Simulation summary

In₃GaSb₄ (space group Amm2), Vac_Sb⁰ (next to 2 Ga and 2 In), 32 atoms per supercell, pure elements as reference; DFT (PBEsol); formation energy: 2.43 eV
sulvanite-type copper tantalum selenide (space group P4̄3m), Vac_Cu⁰, 32 atoms per supercell, pure elements as reference; DFT (r2SCAN); formation energy: 1.07 eV
SnSc₃C (space group Pm3̄m), Vac_Sn⁰, 35 atoms per supercell, pure elements as reference; SevenNet-l3i5 (machine-learned potential); formation energy: 2.57 eV
Sn₆Ge₃Si₅ (space group P1), Vac_Sn⁰ (site 6 of 6), 28 atoms per supercell, pure elements as reference; DFT (LDA) (remark: doubtful: it includes the strain energy of another functional's geometry); formation energy: 1.90 eV
ReHfS₂Se₂ (space group P6̄m2), S_Se⁰, 24 atoms per supercell, pure elements as reference; PET-OMat-S (machine-learned potential) (remark: doubtful: it includes the strain energy of another functional's geometry); formation energy: -0.55 eV
HfScSi (space group P6₃/mmc), Vac_Sc⁰, 36 atoms per supercell, pure elements as reference; DFT (PBE) (remark: doubtful: it includes the strain energy of another functional's geometry); formation energy: 1.57 eV
Mo₄SeS₇ (space group Cm), Se_S⁰ (site 2 of 7), 24 atoms per supercell, pure elements as reference; PBE+D3(BJ); formation energy: 0.52 eV
Ga₃Te₂Se, Vac_Ga⁰ (site 6 of 6) in a sheet, 36 atoms per supercell, pure elements as reference; DFT (PBEsol); formation energy: 2.71 eV
SnSiS₂Se₂ (space group Pm), Vac_S⁰ (next to 2 Si and 1 Sn), 24 atoms per supercell, pure elements as reference; PBE+D3(BJ); formation energy: 1.51 eV
tetragonal AuCsCl₃ perovskite, Clᵢ⁰, 30 atoms per supercell, pure elements as reference; DFT (PBEsol); formation energy: 0.60 eV
GeSi₂N₄ (space group P2₁/m), Vac_Ge⁰, 28 atoms per supercell, pure elements as reference; vdW-DF-cx (remark: doubtful: it includes the strain energy of another functional's geometry); formation energy: 8.77 eV
SnMg₂SiN₄ (space group Pc), Vac_N⁰ (site 1 of 4), 32 atoms per supercell, pure elements as reference; r2SCAN+D3(BJ) (remark: doubtful: it includes the strain energy of another functional's geometry); formation energy: 5.37 eV
MoTaN₂ (space group Pmm2), Ta_Mo⁰, 32 atoms per supercell, pure elements as reference; DFT (PBE); formation energy: -1.56 eV
GaIn₃O₆ (space group R3), Vac_In⁰ (site 1 of 3), 40 atoms per supercell, pure elements as reference; AM05 (remark: doubtful: it includes the strain energy of another functional's geometry); formation energy: 8.57 eV
AlIn₄ScN₆ (space group Cm), Cuᵢ⁰, 36 atoms per supercell, pure elements as reference; MACE-MPA-0 (machine-learned potential); formation energy: 2.89 eV
GaAl₂Sc₃N₆ (space group R3), Vac_N⁰ (site 2 of 4), 24 atoms per supercell, pure elements as reference; DFT (LDA) (remark: doubtful: it includes the strain energy of another functional's geometry); formation energy: 5.06 eV